| crystal | case | method | remark | relative energy (on-surface fluorine taken as zero) [eV] |
|---|---|---|---|---|
| subsurface F (interstitial) at stepped Mo(321) | weakest-bound F at 5.4 atoms/nm² (3/cell), most stable site at 2.15–4.3 Å depth, others still adsorbed | rev-vdW-DF2 | this method missed its lab check on pure metals | 5.85 |
| atomic fluorine occupying a subsurface interstice of aluminum/scandium-terminated Al3Sc(111) | weakest-bound F at 4.6 atoms/nm² (4/cell), most stable site at 2.15–4.3 Å depth, others still adsorbed | RPBE on rescaled rev-vdW-DF2 geometries | the same calculation in rev-vdW-DF2 missed its lab check on pure metals | 2.38 |
| subsurface F_i in TiSi2(111) (C54 phase, Si termination) | axes a < b < c, the most weakly bound atom of an adsorbed layer of 10.3 F atoms/nm² (7 per cell), with the others left on the surface, most stable site 2.15 to 4.3 Å deep | r2SCAN+rVV10 on rescaled rev-vdW-DF2 geometries | the same calculation in rev-vdW-DF2 missed its lab check on pure metals; the clean surface is partly reconstructed; the layer reconstructs the surface, and other reconstructions may be lower; metastable, as a structure with a displaced host atom lies lower | 4.29 |
| interstitial F in the Al(111) subsurface | 2.0 F nm⁻², minimum-energy subsurface site no deeper than 2.15 Å | RPBE on rescaled rev-vdW-DF2 geometries | the same calculation in rev-vdW-DF2 missed its lab check on pure metals; reference state: has an imaginary mode, so a lower structure may lie near | 1.82 |